Calculated properties

Within ωB97M-V//ωB97X-D3(BJ), the gas-phase ion-pair formation e⁻ + AsH(OMe) → AsH⁻ + OCH3⁺ (rearranged) + e⁻ (remark: not checked against measurements) is found to have a thermochemical threshold energy at 0 K of 8.89 eV.

Within RPBE//rev-vdW-DF2, the reaction Rh(CO)4* → Rh(CO)3* + CO* on Rh(111) precovered with 4.0 O per nm² (1.01 nm² cell) (remark: a ligand is bound by another atom than usual; the layer rearranges into a higher form than its reference, and a lower one may exist; the search may have missed a lower arrangement of the layer) is found to have an activation barrier from the adsorbed reactant of 0.08 eV.

Within r2SCAN+rVV10, the reaction Si-H* + SiMe3(NMe2) → Si-NMe2* + SiHMe3 (SiMe3(NMe2) = (dimethylamino)trimethylsilane) on (0001)-oriented 4H-SiC whose topmost Si atoms each carry one chemisorbed H (0.98 nm² supercell) (remark: on the hexagonally stacked one of this polytype's two terraces) is found to have a Si-N distance at the transition state (a bond that the reaction forms) of 2.03 Å, a Si-H distance at the transition state (a bond that the reaction forms) of 1.82 Å, a Si-H distance at the transition state (a bond that the reaction breaks) of 2.03 Å and a lower bound on the transition state's imaginary frequency of 187 cm-1.

Within r2SCAN ΔSCF on r2SCAN+rVV10 geometries, an I atom (bonded to Si) of intact adsorbed SiH2I2 on O(2×2)/Ru(0001) surface with hcp-site O at 1/4 ML coverage (areal coverage of 0.99 per square nanometer) (remark: its lab check passed, but had no case like this; at best metastable, as a reacted form is lower; a charge-transfer final state, so the main line may lie higher) is found to have a core-level I 3d5/2 binding energy (from the Fermi level, calibrated to one measured line) of 618.63 eV.

the gas-phase dissociative electron attachment e⁻ + InMeF → InF + CH3⁻ was studied in PBE0-D3(BJ)//ωB97X-D3(BJ) (remark: not checked against measurements), where its thermochemical threshold energy at 0 K equals 0.62 eV.

Within transition-state theory on optB88-vdW//r2SCAN+rVV10, the reaction [C2H3O2]* + Ru(tmm)(CO)3 → [C2H3O2]Ru(tmm)(CO)2* + CO (Ru(tmm)(CO)3 = tricarbonyl(trimethylenemethane)ruthenium) at a full inhibitor layer of acetic acid (bound by AcOH + OH* → C2H3O2* + H2O; 3.4 per nm²) on amorphous WO₃, OH coverage 4.1 nm⁻² (native WOx model) (lateral cell area 1.46 nm², under 10 Pa of gas) (remark: not checked against measurements; an unconfirmed saddle; one patch of a glass that a learned potential made; with estimated vibrations) is found to have a log10 of the net rate per site in s⁻¹, ignoring competing reactions (150 °C) of -13.4, a log10 of the net rate per site in s⁻¹, ignoring competing reactions (250 °C) of -10.9 and a log10 of the net rate per site in s⁻¹, ignoring competing reactions (350 °C) of -9.3.

Within HSE, Ge on Sb's site in zinc-blende GaSb (space group F-43m) (remark: not checked against measurements) is found to have a highest stable charge of 0.00 e and a lowest stable charge of -1 e.

Within HSE06 ΔSCF on r2SCAN geometries, a metal with a share of the trapped electrons at interstitial H (charge -1; with two electrons trapped on metals) in a-InGaZnO₄ at a low density of 5.24 g/cm³ (remark: not checked against measurements; a learned potential made the glass; some sites may ionize in a larger cell; some sites aren't minima in HSE06; most sites include a lasting rearrangement of the glass; most sites are probably less stable than at charge +1) is found to have a scatter (1σ) of the core-level In 3d binding-energy shift (over 35 sites where that is In) of 0.44 eV.

Ge–Ge oxidation in GeH(GeH₃)(OH)–GeH₃ (Ge cluster model) by CH3CO3H(aq) (3 additional explicit water molecules, 1 M etchant, stepwise oxidation) was studied in r2SCAN-D4/SMD//B3LYP-D4 (remark: this method missed its lab check; the change with temperature is unreliable; ωB97M-V's barriers for Ge and SiGe are far above those from measured etch rates), where its log10 of the Eyring rate per bond in s⁻¹ (80 °C, 1 mol/L of etchant) equals 1.3.

TiO₂ in the anatase structure (Imma-symmetry film with +3% equibiaxial strain in the (100) plane) was studied in GGA-PBEsol (remark: not checked against measurements), where its calculated band gap equals 2.2 eV.

polar orthorhombic (Pca21) ZrO2 with Y on 6.25% of the cation sites and compensating vacancies on 1.56% of the O sites ((001) film at +2% biaxial strain, one quasi-random Zr30Y2O63 cell, uniform polarization reversal with oxygen crossing the cation planes, through Pbcm) was studied in r2SCAN+rVV10, where its mean travel of the anions relative to the cations equals 0.750 Å and its effective charge of an anion over its travel equals -2.07 e.

the sublimation Zr2(dmap)2(OiPr)6(s) → Zr2(dmap)2(OiPr)6(g) (ordered representation of a disordered molecular crystal, in space group P1̄, primitive cell containing 2 formula units) was studied in r2SCAN-D4//rev-vdW-DF2 (remark: the same calculation in rev-vdW-DF2 missed its lab check on differences between like compounds), where its static sublimation energy (no vibrations) equals 140.0 kJ/mol, its sublimation enthalpy at 298 K (estimated as the static energy minus 2RT) equals 135.1 kJ/mol and its D4 dispersion part of the static sublimation energy equals 104.4 kJ/mol.